DFT results

rhombohedral BaSiF6(11-20)/cubic Rb2PtCl6(111) heterostructure by r2SCAN+rVV10 with HSE06 band edges => valence offset (film less substrate) -2.66 eV, conduction offset (film less substrate) 4.64 eV
cubic SrF2(110)/tetragonal LaCuOS(102) heterostructure by r2SCAN+rVV10 with HSE06 band edges => valence offset (film less substrate) -5.30 eV, conduction offset (film less substrate) 0.913 eV
orthorhombic TlF(001)/hexagonal Ba4Ta2O9(0001) heterostructure by r2SCAN+rVV10 with HSE06 band edges => valence offset (film less substrate) 0.380 eV, conduction offset (film less substrate) -1.73 eV
cubic Na2S(111)/cubic GaP(111)B heterostructure by r2SCAN+rVV10 with HSE06 band edges => valence offset (film less substrate) -1.04 eV, conduction offset (film less substrate) 0.331 eV
Fm-3m CdF2(111) on F-43m GaP(111)B, fit 2 by r2SCAN+rVV10 with HSE06 band edges => valence offset (film less substrate) -4.77 eV, conduction offset (film less substrate) -1.76 eV
Fm-3m LiF(100) on Imma SiB3(110), fit 2 by r2SCAN+rVV10 with HSE06 band edges => valence offset (film less substrate) -5.70 eV, conduction offset (film less substrate) 3.96 eV
cubic InP(110)/cubic CdSe(110) heterostructure by r2SCAN+rVV10 with HSE06 band edges => valence offset (film less substrate) 0.355 eV, conduction offset (film less substrate) 0.347 eV
rock-salt LiF(100)/zinc-blende AlSb(100) heterostructure by r2SCAN+rVV10 with HSE06 band edges => valence offset (film less substrate) -6.67 eV, conduction offset (film less substrate) 3.62 eV
Fm-3m LiBr(100) on Fm-3m MgSe(100) by r2SCAN+rVV10 with HSE06 band edges => valence offset (film less substrate) -2.16 eV, conduction offset (film less substrate) 1.44 eV
cubic KTaO3(110)/perovskite LaRhO3(001) heterostructure by r2SCAN+rVV10 with HSE06 band edges => valence offset (film less substrate) -1.60 eV, conduction offset (film less substrate) -0.316 eV
tetragonal PdS(101)/cubic LaAlO3(110) heterostructure by r2SCAN+rVV10 with HSE06 band edges => valence offset (film less substrate) 2.26 eV, conduction offset (film less substrate) -1.73 eV
F-43m ZnTe(110) on F-43m GaSb(110) by r2SCAN+rVV10 with HSE06 band edges => valence offset (film less substrate) -0.773 eV, conduction offset (film less substrate) 0.647 eV; vs measured: the interface of GaSb with ZnTe: valence band offset = 0.34 eV (in size, crystalline ZnTe on GaSb(110), photoemission), conduction band offset = 1.25 eV (ZnTe's edge is the higher, (110) face, crystalline ZnTe on GaSb(110), photoemission)
tetragonal ZnSiAs2(110)/cubic GaAs(110) heterostructure by r2SCAN+rVV10 with HSE06 band edges => valence offset (film less substrate) -0.164 eV, conduction offset (film less substrate) 0.224 eV
rock-salt LiF(100)/tetragonal BaHfN2(001) heterostructure by r2SCAN+rVV10 with HSE06 band edges => valence offset (film less substrate) -5.71 eV, conduction offset (film less substrate) 3.99 eV
orthorhombic PbZrO3(001)/zinc-blende BeTe(110) heterostructure by r2SCAN+rVV10 with HSE06 band edges => valence offset (film less substrate) -1.41 eV, conduction offset (film less substrate) -0.265 eV
cubic CaS(100)/PbFCl-type NdOCl(001) heterostructure, fit 2 by r2SCAN+rVV10 with HSE06 band edges (remark: 4f levels left out) => valence offset (film less substrate) 2.78 eV, conduction offset (film less substrate) 0.237 eV
cubic NaCl(100)/orthorhombic Rb2PtS2(011) heterostructure, fit 3 by r2SCAN+rVV10 with HSE06 band edges => valence offset (film less substrate) -3.80 eV, conduction offset (film less substrate) 0.471 eV
tetragonal MgF2(110)/tetragonal ZrO2(100) heterostructure by r2SCAN+rVV10 with HSE06 band edges => valence offset (film less substrate) -2.74 eV, conduction offset (film less substrate) 1.20 eV
rock-salt NaH(100)/orthorhombic antiperovskite Ba3GeO(010) heterostructure by r2SCAN+rVV10 with HSE06 band edges => valence offset (film less substrate) -2.87 eV, conduction offset (film less substrate) 1.45 eV
tetragonal MgF2(100)/rhombohedral NiCl2(0001) heterostructure by r2SCAN+rVV10 with HSE06 band edges => valence offset (film less substrate) -3.39 eV, conduction offset (film less substrate) 2.01 eV
P-31m CaSb2O6(10-11) on P63/mmc InSe(0001) by r2SCAN+rVV10 with HSE06 band edges => valence offset (film less substrate) -2.80 eV, conduction offset (film less substrate) 0.887 eV
rock-salt MgO(100)/cubic BaF2(110) heterostructure by r2SCAN+rVV10 with HSE06 band edges => valence offset (film less substrate) 3.58 eV, conduction offset (film less substrate) 1.44 eV
rock-salt NaH(100)/rhombohedral MnTiO3(01-12) heterostructure by r2SCAN+rVV10 with HSE06 band edges => valence offset (film less substrate) -1.04 eV, conduction offset (film less substrate) 0.503 eV
ε-GaSe(0001)/palmierite-type Ba3V2O8(0001) heterostructure by r2SCAN+rVV10 with HSE06 band edges => valence offset (film less substrate) 0.327 eV, conduction offset (film less substrate) -3.23 eV
Fm-3m NaCl(110) on I-42d AgGaTe2(101) by r2SCAN+rVV10 with HSE06 band edges => valence offset (film less substrate) -3.01 eV, conduction offset (film less substrate) 2.61 eV
rock-salt LiI(110)/tetragonal AgInS2(101) heterostructure by r2SCAN+rVV10 with HSE06 band edges => valence offset (film less substrate) -0.414 eV, conduction offset (film less substrate) 3.10 eV
cubic LiCl(100)/monoclinic ZnAs2(100) heterostructure by r2SCAN+rVV10 with HSE06 band edges => valence offset (film less substrate) -3.93 eV, conduction offset (film less substrate) 3.08 eV
monoclinic HfO2(11-1)/tetragonal SnO2(110) heterostructure by r2SCAN+rVV10 with HSE06 band edges => valence offset (film less substrate) 0.406 eV, conduction offset (film less substrate) 3.22 eV
zircon-type HfSiO4(110)/antifluorite Na2Te(110) heterostructure by r2SCAN+rVV10 with HSE06 band edges => valence offset (film less substrate) -3.16 eV, conduction offset (film less substrate) 1.41 eV
monoclinic ZnV2O6(201)/cubic C(100) heterostructure by r2SCAN+rVV10 with HSE06 band edges => valence offset (film less substrate) -0.785 eV, conduction offset (film less substrate) -2.51 eV
F-43m ZnS(110) on Fm-3m Mg2Sn(110) by r2SCAN+rVV10 with HSE06 band edges => valence offset (film less substrate) -1.70 eV, conduction offset (film less substrate) 1.67 eV
cubic KCl(110)/half-Heusler TmNiSb(110) heterostructure, fit 2 by r2SCAN+rVV10 with HSE06 band edges (remark: 4f levels left out) => valence offset (film less substrate) -5.63 eV, conduction offset (film less substrate) 0.582 eV